According to rev-vdW-DF2, the reaction CH3OH* → CH3O* + H* on Ru(10-15) precovered with 1.8 acac per nm² (1.69 nm² cell, acac: acetylacetonate) (remark: this method missed its lab check on clean surfaces' barriers; the barrier may be too high, as the path starts above the reactants' lowest state; any barrier to entering the layer is left out) has an E_a,app (from the gas-phase reactant) of -0.25 eV.
According to DFT (r2SCAN), an O atom (bonded to 4 In; 3.47 Å from the defect) at an O vacancy with one H 2.5 Å away (charge -1; as H on metal; the missing O was bonded to 3 In and 1 Zn; the metals nearest to the vacant site are In at 1.6 Å, In at 1.8 Å, Zn at 2.7 Å, In at 2.7 Å and In at 3.3 Å) in In-Ga-Zn oxide (amorphous, 5:1:3 metal atomic ratio) (remark: such values missed their lab check; a learned potential made the glass; metals trap two of the electrons, and in HSE06 such forms are almost never as stable as charge +1) has a ¹⁷O quadrupolar coupling constant C_Q of 3.78 MHz and a η_Q of 0.32.
At the HSE06 (partly with r2SCAN force constants) + T-matrix and Boltzmann transport level, Al_C in 4H-silicon carbide (P63mc) (4H polytype, Al on the hexagonal C site and relaxed off it, resembling an interstitial next to a vacancy, q = +3, 2 unpaired electrons, carrier scattering excluded, 1e20 defects/cm³) (remark: the same calculation in r2SCAN missed its lab check on dopants that give free carriers; leaves out scattering by the defect's spin or reorientation; from a small supercell, whose images affect the defect strongly) shows a ⟨τ_ph-def⁻¹⟩ at 2 THz (mass difference only) of 0.021 ns⁻¹, a ⟨τ_ph-def⁻¹⟩ at 3 THz (mass difference only) of 0.11 ns⁻¹, a ⟨τ_ph-def⁻¹⟩ at 4 THz (mass difference only) of 0.38 ns⁻¹, a ⟨τ_ph-def⁻¹⟩ at 6 THz (mass difference only) of 2.5 ns⁻¹, a ⟨τ_ph-def⁻¹⟩ at 8 THz (mass difference only) of 16 ns⁻¹ and a ⟨τ_ph-def⁻¹⟩ at 12 THz (mass difference only) of 11 ns⁻¹.
At the r2SCAN ΔSCF on r2SCAN+rVV10 geometries level, an N atom (bonded to 2 C, and to Al of the surface; one of 2 alike) of intact adsorbed Sn(NMe2)4 on pristine Al(111) (adsorbate coverage of 0.91 per nm²) (remark: not checked against measurements; partly dissociated, with a bond stretched by over 18%; at best metastable, as a reacted form is lower) shows a work-function-corrected N 1s binding energy shift (adsorbate-free surface Φ added) from N bonded to 2 C and Sn in tetrakis(dimethylamido)tin(IV) vapour of -1.33 eV, a N 1s initial-state CLS (vs. N bonded to 2 C and Sn in gas-phase TDMASn, adsorbate-free surface work function added) of 0.80 eV and a final-state (screening) part of the N 1s shift (relative to N bonded to 2 C and Sn in gaseous Sn(NMe2)4, after adding the adsorbate-free surface's work function) of -2.13 eV.
According to RPBE//rev-vdW-DF2, the reaction NiCp(NO)* + O* → Ni(NO)* + cyclo[CH(O)CHCHCHCH]* on Ni(111) (remark: the barrier may be too low, as DFT didn't follow the whole path; only an estimate, as no saddle converged) has an E_a relative to separately adsorbed reactants of 2.82 eV.
At the hybrid DFT (HSE06) level, Y_Al-N_O in α-aluminium oxide (charge 0, spin 1/2, about C1 symmetry, nucleus: Al with 5 O at 1.83 to 1.99 Å and 1 N at 1.92 Å, 1.92 Å from the atom with the most spin) shows a N↑ − N↓ in the atom's Voronoi cell of 0.001 electrons, a net s-electron spin within the atom's projector augmented-wave sphere of -0.003 electrons, a N_p↑ − N_p↓ in the atom's PAW sphere of -0.003 electrons and a d-orbital spin population in the atom's PAW sphere of 0.002 electrons.
At the DFT (PBEsol) level, the step along [0001] on the (10-10) surface of Co (P63/mmc) (unreconstructed, terrace ending in a close pair of planes, one layer high, from the vicinal (2-1-10) surface with terraces 3.7 Å wide, second lowest-energy edge termination in PBEsol, whose least coordinated atom is Co with 5 neighbours, for the Co atom with 11 neighbours within 2.92 Å) shows an outward relaxation perpendicular to the vicinal surface relative to the bulk-terminated position of 0.07 angstrom, an average relative bond-length change Δd/d_bulk of 0.1 %, a mean energy of the filled d states (E_F set to zero) of -2.19 eV and a magnetic moment on the atom of 1.65 Bohr magnetons.
At the rev-vdW-DF2 level, O absorbed at a subsurface interstitial site of the Mo/Si-terminated tetragonal MoSi2(110) surface (adsorbate density 9.3 O nm⁻² (5/cell), lowest-energy subsurface position of the weakest-bound atom for depths down to 2.15 Å, remaining adsorbates on the surface) (remark: this method missed its lab check on pure metals; metastable, as a structure with a displaced host atom lies lower) shows an energy relative to adsorbed O of 0.81 eV.
At the DFT (r2SCAN) level, Pd substituting for Si at the Lomer dislocation in silicon (Fd-3m) (Burgers vector 1/2⟨110⟩, line along ⟨110⟩, glide plane (001), core structure: 5/7 ring, one defect per 15.4 Å of line) (remark: the crystal between the cell's cores is strongly sheared) shows a nearest-neighbor distance of Pd at the dislocation core, charge state 0 of 2.30 angstrom, a q_Löwdin(Pd) at the dislocation core, defect charge q = 0 of 0.38 e, a lowest-energy site to core center distance (q = 0) of 8.5 angstrom and an excess Voronoi volume of its most stable site in the clean dislocation core, for charge state 0 of 1.3 %.
At the r2SCAN+rVV10//rev-vdW-DF2 level, the reaction CHOH* → HCO* + H* on Al/Cu-terminated θ-CuAl2(101) (remark: the same calculation in rev-vdW-DF2 missed its lab check) shows an activation energy from the adsorbed reactant of 0.89 eV.
According to ωB97X-D3(BJ), the transition state of the gas-phase oxidative addition Rh(hfac)(CO)2 + Si2H6 → Rh(SiH3)2(hfac)(CO)2 (singlet path; hfac: hexafluoroacetylacetonate) has an imaginary frequency magnitude of 222 cm^-1 and a net Hirshfeld charge on the first reactant moiety of 0.09 e.
According to hybrid DFT (HSE06), Zn_Sn-Al_Sn in tetragonal rutile stannic oxide (charge -2, spin 1/2, about Cs symmetry, nucleus: Al with 6 O at 1.88 to 2.01 Å, part of the defect, 2.01 Å from the atom with the most spin) has a ²⁷Al nuclear quadrupole coupling constant (NQCC) of -2.32 MHz, a quadrupolar asymmetry parameter η_Q of 0.84, a N↑ − N↓ in the atom's Voronoi cell of -0.007 electrons, a net s-electron spin within the atom's projector augmented-wave sphere of -0.002 electrons, a N_p↑ − N_p↓ in the atom's PAW sphere of -0.004 electrons and a d-orbital spin population in the atom's PAW sphere of -0.002 electrons.
According to r2SCAN ΔSCF, an O atom (bonded to 2 Si at 1.57 to 1.59 Å with an angle of 154°; 2.5 Å from the defect's centre; 3.4 Å into the amorphous SiO2 from the electrode's outer plane) at interstitial O (1.8 Å into the amorphous SiO2 from the electrode's outer plane) in a stack of metal-insulator-metal stack (amorphous SiO2, TiN(001) electrodes, O excess of 1.7 atoms/nm²) (remark: atoms' shifts narrowly missed their lab check; one small model of the interface) has a XPS binding-energy shift of O 1s from the same atom's defect-free value of -0.04 eV.
At the HSEsol level, Cd_Ga-Ca_Ga in wurtzite gallium(III) nitride (charge-state-specific ground-state geometry) (remark: the spin is unsure; not checked against measurements) shows a (0/−1) defect level above the top of the valence band of 0.38 eV, a rate of change with pressure of E_T − E_V for the (0/-1) level of -1 meV/GPa and a pressure dependence of the (0/-1) level depth below E_C, d(E_C − E_T)/dP of 38 meV/GPa.
According to r2SCAN+rVV10, the reaction Cd* + F* + SiBr4(g) → CdBr* + SiFBr3(g) at a top Cd atom (originally bonded to 7 F) on (111) surface of CdF2 (A = 1.50 nm² per surface cell) (remark: not checked against measurements) has a reaction energy of the ligand uptake step of -1.58 eV.
At the PBEsol on r2SCAN geometries level, Pt diffusion by exchange with a vacancy in tungsten carbide (P-6m2) (on the W sublattice, in a pair with one W vacancy) (remark: not checked against measurements; activation energies built on it missed their lab check) shows a migration barrier within the (001) plane of 4.20 eV, an upper bound on the 3D migration barrier of 4.54 eV and a highest saddle-point energy for solute jumps, relative to the most stable solute–vacancy pair of 3.73 eV.